Calculated properties

Formula & Symmetry & Case & measured & Functional & Result \\
\hline
Ag$_{2}$Bi$_{2}$ZrO$_{4}$Se$_{2}$ & I4/mmm & - & - & HSE06 & lowest photon energy hν with α ≥ 10 μm⁻¹ 2.237 eV; 589 nm reflectivity 33.47 %; refractive index at 589 nm 3.735; refractive index at 193 nm 1.802; k at 193 nm 1.960 \\
CaSiN$_{2}$ & P4/nmm & - & - & MGGAC & lowest photon energy hν with α ≥ 10 μm⁻¹ 4.022 eV; 589 nm reflectivity 14.26 %; refractive index at 589 nm 2.213; k at 589 nm 0.025; refractive index at 193 nm 2.494; k at 193 nm 0.706 \\
Ba$_{2}$CdSe$_{2}$F$_{2}$ & P$\bar{4}$m2 & - & - & r2SCAN & lowest photon energy hν with α ≥ 10 μm⁻¹ 3.496 eV; 589 nm reflectivity 16.23 %; refractive index at 589 nm 2.349; k at 589 nm 0.000; refractive index at 193 nm 1.721; k at 193 nm 1.287 \\
PbTiO$_{3}$ & R3m & at the lattice parameters of PbHfO$_{3}$ & unstrained PbTiO3 (tetragonal, P4mm): refractive index = 2.75 (at 589 nm) & PBEsol & lowest photon energy hν with α ≥ 10 μm⁻¹ 3.092 eV; 589 nm reflectivity 22.93 %; refractive index at 589 nm 2.838; k at 589 nm 0.000; refractive index at 193 nm 2.214; k at 193 nm 2.256 \\
orthorhombic ZnSiN$_{2}$ & Pna2$_{1}$ & under +1.8% shear between [100] and [010] & ZnSiN2 (Pna21): refractive index = 2.18 (film, at 676.4 nm, in the basal plane, TM guided mode, assumed to be n_y) & HSE06 & lowest photon energy hν with α ≥ 10 μm⁻¹ 6.207 eV; 589 nm reflectivity 12.32 %; refractive index at 589 nm 2.082; k at 589 nm 0.000; refractive index at 193 nm 2.708; k at 193 nm 0.208 \\
Bi$_{2}$Ge$_{2}$O$_{7}$ & C2/m & - & - & MN15 & lowest photon energy hν with α ≥ 10 μm⁻¹ 6.145 eV; 589 nm reflectivity 9.954 %; refractive index at 589 nm 1.922; k at 589 nm 0.000; refractive index at 193 nm 2.584; k at 193 nm 0.248 \\
Cd2Zn2SeTe3 & P-4m2 & - & - & HSE06 & lowest photon energy hν with α ≥ 10 μm⁻¹ 2.965 eV; 589 nm reflectivity 23.69 %; refractive index at 589 nm 2.889; k at 589 nm 0.136; refractive index at 193 nm 1.771; k at 193 nm 2.060 \\
LiHSe & Cc & - & - & B3PW91 & lowest photon energy hν with α ≥ 10 μm⁻¹ 5.438 eV; 589 nm reflectivity 10.31 %; refractive index at 589 nm 1.946; k at 589 nm 0.000; refractive index at 193 nm 2.765; k at 193 nm 0.449 \\
SrZrTeO$_{6}$ & P312 & P = 6 GPa & - & TPSS & lowest photon energy hν with α ≥ 10 μm⁻¹ 4.163 eV; 589 nm reflectivity 11.57 %; refractive index at 589 nm 2.031; k at 589 nm 0.000; refractive index at 193 nm 2.260; k at 193 nm 0.625 \\
CsKI$_{2}$O$_{6}$ & Pm & - & - & DD-RSH-CAM & lowest photon energy hν with α ≥ 10 μm⁻¹ 6.252 eV; 589 nm reflectivity 7.648 %; refractive index at 589 nm 1.764; k at 589 nm 0.000; refractive index at 193 nm 2.313; k at 193 nm 0.226 \\
Mg$_{2}$HgZnS$_{4}$ & Cm & (010) in-plane biaxial strain of +3%, no out-of-plane cell relaxation & - & PBEsol & lowest photon energy hν with α ≥ 10 μm⁻¹ 2.472 eV; 589 nm reflectivity 21.95 %; refractive index at 589 nm 2.707; k at 589 nm 0.363; refractive index at 193 nm 2.227; k at 193 nm 1.444 \\
Ga$_{4}$AlP$_{5}$ & I$\bar{4}$m2 & P = 1.5 GPa & - & r2SCAN & lowest photon energy hν with α ≥ 10 μm⁻¹ 3.206 eV; 589 nm reflectivity 28.72 %; refractive index at 589 nm 3.309; k at 589 nm 0.005; k at 193 nm 3.110 \\
Sc2VAsO8 & Amm2 & +0.75% biaxial strain in the (001) plane & - & PBEsol & lowest photon energy hν with α ≥ 10 μm⁻¹ 3.702 eV; 589 nm reflectivity 14.88 %; refractive index at 589 nm 2.256; k at 589 nm 0.000; refractive index at 193 nm 2.100; k at 193 nm 1.211 \\
Zn2Cd6S7Se & P3m1 & - & - & PBEsol & lowest photon energy hν with α ≥ 10 μm⁻¹ 2.834 eV; 589 nm reflectivity 21.75 %; refractive index at 589 nm 2.721; k at 589 nm 0.248; refractive index at 193 nm 2.404; k at 193 nm 1.826 \\
InAl2As3 & Cc & - & - & PBEsol & lowest photon energy hν with α ≥ 10 μm⁻¹ 2.214 eV; 589 nm reflectivity 37.99 %; refractive index at 589 nm 4.188; k at 589 nm 0.316; refractive index at 193 nm 1.033; k at 193 nm 2.510 \\
MgSiO$_{3}$ post-perovskite & - & P = 4.5 GPa & MgSiO3 (phase not stated) at ambient pressure: refractive index = 1.65 (at 589 nm) & LC-ωPBE & lowest photon energy hν with α ≥ 10 μm⁻¹ 14.08 eV; 589 nm reflectivity 4.531 %; refractive index at 589 nm 1.541; k at 589 nm 0.000; refractive index at 193 nm 1.579; k at 193 nm 0.000 \\
TlYbF3 & Pm-3m & on the lattice of CsYbF3 & - & PBEsol & lowest photon energy hν with α ≥ 10 μm⁻¹ 4.537 eV; 589 nm reflectivity 8.946 %; refractive index at 589 nm 1.853; k at 589 nm 0.000; refractive index at 193 nm 2.068; k at 193 nm 0.940 \\
NaCdF$_{3}$ & R3c & uniaxially strained by -2% along [11$\bar{2}$0] & - & DD-PBE0 & lowest photon energy hν with α ≥ 10 μm⁻¹ 9.433 eV; 589 nm reflectivity 2.176 %; refractive index at 589 nm 1.346; k at 589 nm 0.000; refractive index at 193 nm 1.404; k at 193 nm 0.000 \\
Cu$_{4}$Hf$_{2}$Se$_{5}$S & Pm & - & - & PBEsol & lowest photon energy hν with α ≥ 10 μm⁻¹ 1.596 eV; 589 nm reflectivity 40.78 %; refractive index at 589 nm 3.961; k at 589 nm 1.464; refractive index at 193 nm 1.972; k at 193 nm 1.754 \\
α-Mg$_{2}$C$_{3}$ & - & P = 12 GPa & - & B3LYP & lowest photon energy hν with α ≥ 10 μm⁻¹ 4.402 eV; 589 nm reflectivity 16.90 %; refractive index at 589 nm 2.396; k at 589 nm 0.000; refractive index at 193 nm 1.953; k at 193 nm 1.741 \\
wolframite InTaO$_{4}$ & P2/c & (010) in-plane biaxial strain of +2%, no out-of-plane cell relaxation & - & PBEsol & lowest photon energy hν with α ≥ 10 μm⁻¹ 3.841 eV; 589 nm reflectivity 16.93 %; refractive index at 589 nm 2.398; k at 589 nm 0.000; refractive index at 193 nm 1.689; k at 193 nm 1.510 \\
CaZrNb$_{2}$O$_{8}$ & I$\bar{4}$m2 & - & - & HSE06 & lowest photon energy hν with α ≥ 10 μm⁻¹ 5.865 eV; 589 nm reflectivity 11.01 %; refractive index at 589 nm 1.993; k at 589 nm 0.000; refractive index at 193 nm 2.762; k at 193 nm 0.478 \\
fergusonite LuNbO4 & C2/c & +3% biaxial strain in the (001) plane & - & HSE06 & lowest photon energy hν with α ≥ 10 μm⁻¹ 5.948 eV; 589 nm reflectivity 13.27 %; refractive index at 589 nm 2.146; k at 589 nm 0.000; refractive index at 193 nm 3.175; k at 193 nm 0.745 \\
InGaS$_{2}$Se & Cmc2$_{1}$ & - & - & HSE06+D3(BJ) & lowest photon energy hν with α ≥ 10 μm⁻¹ 3.418 eV; 589 nm reflectivity 21.36 %; refractive index at 589 nm 2.719; k at 589 nm 0.000; refractive index at 193 nm 2.805; k at 193 nm 1.735 \\